Calculated properties

rhombohedral Al1 In1 Se2 (R3m) / PET-OMAD-S (machine-learned potential) / bulk elastic modulus: 49 GPa
orthorhombic Ir5 Mn1 (Cmmm) / PET-OMat-S (machine-learned potential) / bulk elastic modulus: 240 GPa
hexagonal Hf3 Pb3 Pd2 (P-62m) / PET-MAD-S 1.6 (machine-learned potential) / bulk elastic modulus: 104 GPa
tetragonal Co3 Sc2 Zr1 (P4/mmm) / LDA (remark: doubtful) / bulk elastic modulus: 151 GPa
AlOBr (Pmmn) / PBEsol+D3(BJ) / bulk elastic modulus: 63 GPa
MgHg3Se3Te (P3m1) / PET-OMAD-S+D3(BJ) (machine-learned potential) / bulk elastic modulus: 50 GPa
monoclinic K4 Ni1 Pd1 Se4 (C2/m) / MACE-MPA-0 (machine-learned potential) / bulk elastic modulus: 25 GPa
orthorhombic Cd1 Hg3 Mg1 Se5 (C222) / MACE-MPA-0 (machine-learned potential) / bulk elastic modulus: 39 GPa
rhombohedral Mn7 Nb6 (R-3m) / PET-OMat-S (machine-learned potential) / bulk elastic modulus: 179 GPa
tetragonal Al3 Ba1 Mg1 (I-4m2) / SevenNet-0 (machine-learned potential) / bulk elastic modulus: 36 GPa
Sn2Ge13Si (P3m1) / PET-OMat-S (machine-learned potential) / bulk elastic modulus: 52 GPa
hexagonal Li1 P1 Sr1 (P6_3/mmc) / r²SCAN / bulk elastic modulus: 48 GPa